1. Hg3Se4Sn (space group I-42m, tetragonal), +2% [100] uniaxial strain, lateral dimensions fixed: PBEsol energy relative to the unstrained cell 1.909 meV/atom, uniaxial stress, positive in tension 1.029 GPa